DFT results

[r²SCAN+rVV10 + harmonic transition-state theory on rescaled rev-vdW-DF2 geometries and vibrations] inward transport of atomic fluorine at the ScSi (010) facet terminated by scandium, axes c < a < b, the most weakly bound atom of an adsorbed layer of 10.3 F atoms/nm² (6 per cell), with the others left on the surface, from its most stable site on the surface to that up to 2.15 Å deep (remark: not checked against measurements; rough, as the saddle is mainly a motion of other atoms; the saddle leads to a state with another adatom moved): log10 of the rate constant in s⁻¹ (200 °C) = -2.5, log10 of the rate constant in s⁻¹ (300 °C) = 0.2, log10 of the rate constant in s⁻¹ (400 °C) = 2.0
[LAK on r²SCAN geometries] a-Ga-Zn-O (cation ratio Ga:Zn = 2:1), O atom (bonded to 3 Ga; 2.60 Å from the defect) at interstitial H (charge -1; as H on metal; nearest metals Ga at 1.6 Å, Ga at 2.5 Å, Zn at 2.6 Å, Ga at 2.9 Å and Ga at 3.1 Å) (remark: such values missed their lab check; a learned potential made the glass; usually not the lowest form at this charge): quadrupole coupling C_Q of ¹⁷O = 4.07 MHz
[r2SCAN meta-GGA] diamond cubic Si [#227], defect pair of a substitutional Al dopant and a Cr interstitial (Al_Si–Cr_i), net spin 4 μB at charge +1 and 5 μB at charge 0 (remark: such barriers missed their lab check, and real ones can be far lower): Marcus capture barrier (electron capture at charge +1) = 1.70 eV, Marcus capture barrier (hole capture at charge 0) = 0.03 eV
[r²SCAN+rVV10] wurtzite ZnO(0001) surface bearing 5.6 bridging OH groups per nm², etch step *Zn + *OH + HI(g) → *Zn-I + H2O(g) (HI turning OH into H2O), 1.08 nm² cell (remark: not checked against measurements; the polar slab has an unscreened field): reaction energy (from the separated reactants to the separated products) = -1.39 eV, reaction energy (from the separated reactants to the separated products, at the best site found) = -1.59 eV, reaction energy (from the separated reactants to the adsorbed products, before desorption) = -2.55 eV
[r²SCAN+rVV10 with HSE06 band edges] orthorhombic Sb2Se3 [Pnma], interstitial Pd (remark: a lower state may be missing; less sure for a partly filled d or f shell; a charge may not be stable): transition level above valence band (+4/+2) = 0.29 eV, transition level below conduction band (+4/+2) = 1.12 eV
[r2SCAN meta-GGA] amorphous In-Zn oxide (In:Zn = 1:2), O vacancy (charge +2) (remark: not checked against measurements; a learned potential made the glass; without the cell's charged background, about 0.2 eV higher per unit of positive charge; with the core hole its sign may differ; some sites aren't minima in HSE06; some sites include a lasting rearrangement of the glass): initial-state O 1s binding-energy shift (averaged over the O within 4 Å of the defect, relative to the same atoms without it, mean over 31 sites) = 0.18 eV, initial-state O 1s binding-energy shift (averaged over the O within 4 Å of the defect, relative to the same atoms without it, lowest of 31 sites) = -0.04 eV, initial-state O 1s binding-energy shift (averaged over the O within 4 Å of the defect, relative to the same atoms without it, highest of 31 sites) = 0.41 eV
[harmonic transition-state theory on r²SCAN+rVV10//rev-vdW-DF2] the reaction HI* + F* → HF* + I* on Rh(111) precovered with 11.9 F per nm², 1.01 nm² cell (remark: the same calculation in rev-vdW-DF2 missed its lab check on clean surfaces' barriers; an adsorbed state may be short-lived; the path may rise further; only an estimate, as no saddle converged; the slab's lower magnetic state isn't used): log10 of the backward rate constant in s⁻¹ (300 °C, per site at unit coverages) = -7.8
[RPBE//rev-vdW-DF2] the reaction Mo((CH3)3CN)2(N(CH3)2)2* → Mo(CH3C(CH2)(CH3)N)((CH3)3CN)(N(CH3)2)2* + H* on Si-terminated tetragonal MoSi2(112) precovered with 4.8 CH3 per nm², 1.65 nm² cell (remark: the surface itself rearranges; the layer rearranges into a higher form than its reference, and a lower one may exist; it binds differently on the clean surface): energy of the transition state less that on the clean surface, both relative to the gas = 5.21 eV
[r²SCAN+rVV10] Ir(111), with a quarter layer of O in fcc hollows (2×2), band of the skeletal bend at CH bonded to two C and Ir (the 4th highest in wavenumber of 4 such; 2 modes per cell) at the reacting site after the step RuCp2 → Ru(C5H5)* + C5H5*, 1.0 nm² cell (remark: such values missed their lab check in r2SCAN+rVV10; the product may have lower forms): harmonic wavenumber (intensity-weighted mean) = 409 cm-1, harmonic wavenumber with D in place of H = 395 cm-1
[HSE06 hybrid DFT] interstitial O near the interface of amorphous La2O3 on amorphous SiO2, 3.2 Å into the amorphous La2O3 from interface 1, bonded to 4 La + 1 O at charge +2, bonded to 4 La at charge -2 (remark: one site in one model; the defect moves or rebonds away from this site; its depth differs with its charge): net spin moment (charge state -2) = 0.00 μB, length of the O atom's shortest bond, to La (charge state -2) = 2.253 Å, intrinsic atomic orbital (IAO) charge of the O atom (charge state -2) = -0.71 e
[HSE06 hybrid DFT] monoclinic ZrO2 [#14], defect pair of a Cl dopant on an O site and a F interstitial (Cl_O–F_i), charge +1, spin 1/2, on the O site with 3 Zr at a mean 2.09 Å, about C1 symmetry, nucleus: O with 3 Zr at 2.18 to 2.37 Å and 1 Cl at 2.21 Å, with the most spin (remark: this charge is never the stable one): principal ¹⁷O hyperfine value (smallest in size) = 52.4 MHz, principal ¹⁷O hyperfine value (middle in size) = 53.3 MHz, principal ¹⁷O hyperfine value (largest in size) = -268 MHz, core-polarization part of the isotropic ¹⁷O hyperfine coupling = 93.4 MHz
[rev-vdW-DF2] P adatom on the Si-terminated NbSi2(10-12) surface, 1.0 P atoms/nm², most stable site: height of P above the clean surface's top atoms = 0.78 Å, distance from P to the nearest Si = 2.24 Å, distance from P to the nearest Nb = 2.66 Å, Bader charge of P = -1.00 e
[r2SCAN meta-GGA] interstitial Na near the interface of amorphous HfO2 on amorphous InGaZn4O7, 1.0 Å into the amorphous InGaZn4O7 from interface 2, bonded to 6 O + 1 Zn at charge +1 (remark: one site in one model; shallow levels aren't counted; includes a wider rearrangement of the stack; the defect moves or rebonds away from this site): stable charge across the gap of amorphous InGaZn4O7 = 1 e
[r²SCAN+rVV10] pristine Mo(110) slab, loss peak (mostly the umbrella of CH3 bonded to three Mo) in the infrared difference spectrum (after less before, reacting groups only, field normal to the surface, 20 cm-1 line width) of the step Me* + H* → CH4 (earlier: CH4 dissociates at a bond to H), 1.1 nm² cell (remark: such values missed their lab check in r2SCAN+rVV10; the product may have lower forms): harmonic wavenumber = 1253 cm-1
[optB88-vdW//rev-vdW-DF2] MoF5/Mo3Si(110) (Si-terminated, Si precoverage 8.9 nm⁻²), 1.35 nm² cell (remark: the same calculation in rev-vdW-DF2 missed its lab check on clean surfaces): adsorption energy (negative if bound) = -1.99 eV
[rev-vdW-DF2//r²SCAN+rVV10] fluorinated monoclinic HfO2(001) with 7.6 bridging F/nm², after adsorption of 7.6 HF/nm², reaction HF(g) → HF(surface, split or whole), 1.05 nm² cell (remark: not checked against measurements; a rebuilt layer, which a real surface needn't reach; the starting surface has a lower form): mean reaction energy (from zero up to this coverage) = -1.29 eV, mean reaction energy (from 5.7 per nm² up to this coverage) = -1.09 eV
[LAK on r²SCAN geometries] amorphous multicomponent oxide with In, Ga and Zn cations in a mole ratio of 10:1:1, In atom (bonded to 5 O; 2.48 Å from the defect) at an O vacancy holding one H (charge -1; as H on metal; the missing O was bonded to 4 In; nearest metals In at 2.0 Å, In at 2.0 Å, In at 2.5 Å, In at 2.5 Å and Zn at 3.4 Å) (remark: such values missed their lab check, which had only other elements; a learned potential made the glass; it may ionize in a larger cell; metals trap two of the electrons, and in HSE06 such forms are almost never as stable as charge +1): quadrupole coupling C_Q of ¹¹⁵In = -351 MHz
[HSE06 on r²SCAN geometries] amorphous InGaZnO4 cooled from the melt at 3 K/ps, metal atom (of those within 4 Å) whose 1s level changes most at an O vacancy (charge +2) (remark: such values missed their lab check, which had only other elements; a learned potential made the glass; some sites include a lasting rearrangement of the glass): size of the quadrupole coupling C_Q of ¹¹⁵In (mean over the 3 sites where it's bonded to 6 O) = 241 MHz
[r²SCAN ΔSCF on HSE06 geometries] amorphous HfO2 film on amorphous In2O3, Hf atom (bonded to 6 O at 1.96 to 2.33 Å; 2.3 Å from the defect's centre; 0.6 Å into the amorphous HfO2 from the interface) at an O vacancy (charge 0; 1.3 Å into the amorphous In2O3 from the interface) in a stack (remark: atoms' shifts narrowly missed their lab check; one small model of the interface; the frozen core made Hf's shifts 21% too large in test molecules): core-level Hf 4f binding-energy shift (relative to the mean line inside the amorphous HfO2 without the defect) = -0.41 eV
[r²SCAN+rVV10] monolayer of In2Se2Te adopting the α-In2Se3 structure, layer sequence Te–In–Se–In–Se from top to bottom, the polar form is the one with its fourfold metal below, in a form with the polarity reversed, on its own relaxed lattice (remark: not checked against measurements; rough, as the gap is nearly or fully closed): energy relative to the polar form = -2.03 meV per 5-atom cell
[LC-ωPBE-D3(BJ)/SMD//B3LYP-D4] scission of the Si-N bond of Si(OH)3-NHSi(NH2)3 (a Si3N4 model cluster) by HF2⁻ in aqueous solution, 3 further explicit waters, etchant at 1 mol/L, associative path (remark: this method missed its lab check; the vibrations don't confirm a saddle): Gibbs energy of the second transition state relative to the separated reactants (Si-N breaks, 25 °C) = 16.6 kJ/mol
[LAK ΔSCF on r²SCAN geometries] amorphous multicomponent oxide with In, Ga and Zn cations in a mole ratio of 1:2:1, O atom (of a hydroxyl; neighbours Ga at 1.93 Å (which has 4 O), Zn at 1.98 Å (4 O), In at 2.43 Å (6 O); H at 0.985 Å; 0.99 Å from the defect) at an O vacancy holding two H (charge +2; as one H on metal and a hydroxyl; the missing O was bonded to 2 Ga and 1 Zn; nearest metals Ga at 1.6 Å, Zn at 2.7 Å, Ga at 2.8 Å, Ga at 2.8 Å and Ga at 3.1 Å) (remark: a learned potential made the glass; without the cell's charged background, about 0.2 eV higher per unit of positive charge): core-level O 1s binding-energy shift (relative to its element's mean in the defect-free film) = 1.95 eV
[GGA-PBEsol] α-cristobalite SiO2(101) with a single-silanol density of 4.9 nm⁻², band of the Si-O stretch of OH bonded to Si (mixed with the motion of the slab's own bonds; bend of OH bonded to Si; the higher in wavenumber of 2 such; 2 modes per cell) at the reacting site after the step O-H* + SiMe3(NEt2) → O-SiMe2(NEt2)* + CH4, 1.6 nm² cell (remark: such values missed their lab check in r2SCAN+rVV10; the product may have lower forms): harmonic wavenumber (intensity-weighted mean) = 959 cm-1
[DD-RSH-CAM] Zn2SnO4 [P4122], Li on Zn's site, on the 4a site with 6 O neighbours at a mean 2.12 Å (remark: the carriers may be the host's own; a charge may not be stable; this method missed its lab check): highest stable charge = 1 e